Relaxed structures from a DFT study of Ca on Hf's site next to W on Hf's site in HfO2 (P21/c)

They can include metastable forms, forms that only their symmetry keeps from distorting, and reference structures, such as a clean host or a free molecule. Many lattices were held, and may come from another functional. Learned potentials proposed many of the starting structures, and made any amorphous part.

A supercell with the defect (1 Ca, 46 Hf, 96 O and 1 W atoms, charge +1, net moment 1 μB), relaxed in HSE06:
144
Lattice="-4.2489 10.3633 -5.2169 4.2489 10.3633 5.2169 11.0918 -5.1816 -5.2374" pbc="T T T"
Ca 7.688 5.282 -8.943
O 6.156 6.579 -7.831
O 6.554 3.744 -7.684
O 6.673 9.054 -7.729
O 8.485 0.907 -7.061
O 8.491 11.22 -7.053
O 3.351 6.044 -7.035
O 8.706 6.001 -6.86
Hf 5.085 4.969 -6.76
Hf 5.082 10.132 -6.767
Hf 7.225 2.335 -6.339
Hf 2.202 7.553 -6.316
Hf 7.261 7.575 -6.286
O 9.077 3.532 -6.121
O 9.012 -1.689 -6.028
O 3.904 3.461 -6.014
O 3.911 8.643 -6.022
O 9.02 8.615 -6.049
O -1.23 8.676 -5.975
O 10.863 6.304 -5.46
O 10.82 -3.85 -5.442
O 5.733 1.25 -5.352
O 10.844 1.262 -5.348
O 0.623 6.447 -5.337
O 5.728 6.417 -5.298
O 0.614 11.638 -5.329
O 5.729 11.595 -5.342
O 10.858 11.553 -5.347
O 6.234 3.914 -5.109
O 1.102 9.11 -5.08
O 6.231 9.074 -5.131
O 8.06 1.735 -4.468
O 2.929 6.903 -4.423
O 8.033 6.899 -4.426
O 2.922 12.087 -4.434
O 8.041 12.058 -4.444
O -2.153 12.236 -4.366
Hf -0.442 7.958 -4.152
Hf 9.735 7.992 -4.15
Hf 4.653 13.169 -4.15
Hf 9.74 13.164 -4.163
Hf 9.795 -2.416 -4.144
Hf 4.645 2.812 -4.14
Hf 9.772 2.781 -4.116
Hf 4.646 7.975 -4.136
Hf -0.327 13.231 -4.147
Hf 6.892 0.21 -3.707
Hf 11.984 0.207 -3.709
Hf 1.765 5.399 -3.702
Hf 6.864 5.387 -3.695
Hf 11.998 5.387 -3.707
Hf 1.77 10.583 -3.684
Hf 6.861 10.576 -3.704
Hf 11.975 10.566 -3.721
Hf 6.874 15.76 -3.713
O 8.593 4.3 -3.45
O 8.603 -0.88 -3.428
O 3.476 4.318 -3.417
O 3.467 9.479 -3.409
O 8.58 9.469 -3.425
O 3.486 14.68 -3.425
O 8.584 14.684 -3.433
O -1.407 9.577 -3.284
O 10.421 6.507 -2.789
O 5.316 1.331 -2.733
O 10.42 1.336 -2.741
O 0.212 6.548 -2.723
O 5.306 6.519 -2.714
O 10.406 11.647 -2.745
O 0.189 11.696 -2.712
O 5.308 11.694 -2.741
O 5.307 16.885 -2.74
O 5.79 -1.328 -2.494
O 5.783 3.846 -2.507
O 10.896 3.833 -2.533
O 0.656 3.868 -2.512
O 5.784 9.025 -2.515
O 10.897 9.022 -2.515
O 0.695 14.22 -2.511
O 5.787 14.205 -2.509
O 0.692 9.098 -2.369
O 7.631 0.877 -1.839
O 7.62 6.046 -1.815
O 2.505 6.056 -1.816
O 12.719 6.058 -1.845
O 7.614 11.231 -1.828
O 2.531 11.253 -1.827
O 2.513 16.427 -1.804
O 2.484 0.878 -1.738
Hf 9.337 4.966 -1.551
Hf 4.216 -0.212 -1.52
Hf -0.918 4.975 -1.525
Hf 4.225 4.975 -1.535
W -0.945 10.096 -1.517
Hf 4.23 10.148 -1.535
Hf 9.325 10.132 -1.544
Hf -0.895 15.308 -1.524
Hf 4.225 15.329 -1.543
Hf 1.29 2.421 -1.143
Hf 6.458 2.373 -1.113
Hf 11.549 2.364 -1.096
Hf 1.351 7.543 -1.07
Hf 6.443 7.557 -1.092
Hf 11.568 7.559 -1.101
Hf 1.336 12.723 -1.102
Hf 6.446 12.739 -1.092
Hf 1.298 17.935 -1.077
O 3.071 3.475 -0.81
O 8.17 3.451 -0.832
O 13.195 3.489 -0.82
O 8.155 8.644 -0.807
O 3.048 8.652 -0.789
O 3.041 13.825 -0.82
O 9.997 6.441 -0.147
O 4.878 6.451 -0.108
O 4.876 11.623 -0.132
O 0.14 19.354 0.001
O 0.262 3.926 0.111
O 10.455 3.919 0.093
O 5.405 3.959 0.095
O 0.161 9.119 0.075
O 5.364 9.117 0.101
O 10.465 9.111 0.103
O 0.229 14.23 0.107
O 5.346 14.294 0.103
O 2.066 6.901 0.807
O 7.193 6.92 0.794
O 12.308 6.898 0.781
O 2.039 12.087 0.784
O 7.18 12.082 0.808
O 2.049 17.313 0.83
Hf 3.8 7.992 1.082
Hf 8.91 8 1.076
Hf 3.776 13.173 1.056
Hf 6.039 5.435 1.532
Hf 6.003 10.575 1.52
O 2.603 4.25 1.79
O 2.604 9.485 1.807
O 7.725 9.498 1.827
O 2.61 14.685 1.797
O 4.435 6.513 2.499
O 4.455 11.711 2.454
O 4.928 9.037 2.69
Hf 3.353 10.145 3.701
